{"compound": "HfO2, tetragonal, S.G. P42/nmc, 25% of cation sites occupied by Sn", "system": "σ = 0, single SQS configuration, Hf24Sn8O64", "method": "r2SCAN+rVV10", "remark": "the tetragonal cell is distorted, and is tetragonal only on average", "mean Born effective charge of Sn [e]": 4.35, "mean Born effective charge of Hf [e]": 5.18, "mean Born effective charge of O [e]": -2.49}
{"compound": "Sn-substituted ZrO2 (monoclinic, P21/c) with a Sn cation fraction of 25%", "system": "σ = 0, single SQS configuration, Zr24Sn8O64", "method": "r2SCAN+rVV10", "mean Born effective charge of Sn [e]": 4.50, "mean Born effective charge of Zr [e]": 5.27, "mean Born effective charge of O [e]": -2.54}
{"compound": "monoclinic (P21/c) HfO2 with Sn on 6.25% of the cation sites", "system": "clamped to the polar phase's (001) plane at +2% biaxial strain, in its own lowest orientation, one quasi-random Hf30Sn2O64 cell", "method": "r2SCAN+rVV10", "mean Born effective charge of Sn [e]": 4.52, "mean Born effective charge of Hf [e]": 5.13, "mean Born effective charge of O [e]": -2.55}
{"compound": "tetragonal (P42/nmc) HfO2 doped with Sn on 3.12% of the cation sites, plus uncompensated vacancies on 3.12% of the O sites", "system": "σ = 0, single SQS configuration, Hf31SnO62", "method": "r2SCAN+rVV10", "remark": "the cell is held, and may deform if free", "mean Born effective charge of Sn [e]": 1.68, "mean Born effective charge of Hf [e]": 5.28, "mean Born effective charge of O [e]": -2.67}
{"compound": "Hf0.5Zr0.5O2, tetragonal, S.G. P42/nmc, 18.8% of cation sites occupied by Sn", "system": "σ = 0, single SQS configuration, Hf13Zr13Sn6O64", "method": "r2SCAN+rVV10", "mean Born effective charge of Sn [e]": 4.39, "mean Born effective charge of Hf [e]": 5.25, "mean Born effective charge of Zr [e]": 5.34, "mean Born effective charge of O [e]": -2.56}
{"compound": "polar orthorhombic (Pca21) ZrO2 with Sn on 6.25% of the cation sites", "system": "stress-free, one quasi-random Zr30Sn2O64 cell", "method": "r2SCAN+rVV10", "mean Born effective charge of Sn [e]": 4.61, "mean Born effective charge of Zr [e]": 5.36, "mean Born effective charge of O [e]": -2.66}
{"compound": "polar orthorhombic (space group No. 29) ZrO2 with Sn on 3.12% of cation sites and uncompensated V_O on 1.56% of the O sublattice", "system": "σ = 0, single SQS configuration, Zr31SnO63", "method": "r2SCAN+rVV10", "mean Born effective charge of Sn [e]": 3.47, "mean Born effective charge of Zr [e]": 5.38, "mean Born effective charge of O [e]": -2.70}
{"compound": "polar orthorhombic (Pca21) Hf0.5Zr0.5O2 with Sn on 6.25% of the cation sites", "system": "(001) film at -2% biaxial strain, one quasi-random Hf15Zr15Sn2O64 cell", "method": "r2SCAN+rVV10", "mean Born effective charge of Sn [e]": 4.60, "mean Born effective charge of Hf [e]": 5.23, "mean Born effective charge of Zr [e]": 5.33, "mean Born effective charge of O [e]": -2.62}